Computed values

1. silanol-terminated SiO2 (α-cristobalite, (101) face) with 4.9 single ≡Si–OH sites per nm², C atom (in C5H14InO; bonded to H, O and 2 C) of reacted InMe2(OiPr) (turned into C5H14InO (with H from the slab, on O)), 0.61 nm⁻² coverage: r2SCAN ΔSCF on r2SCAN+rVV10 geometries (remark: its lab check passed, but had no case like this; other products may be lower) core-level C 1s binding energy (from the vacuum level of the adsorbate-free surface, calibrated to one measured line) 292.73 eV
2. chlorine-passivated Si(100)-2×1 surface with a single Cl on every dimer atom, C atom (bonded to 3 H and C) of intact adsorbed BuNH2, 0.85 nm⁻² coverage: HSE06 ΔSCF on r2SCAN+rVV10 geometries core-level C 1s binding energy (from the vacuum level of the adsorbate-free surface, calibrated to one measured line) 290.46 eV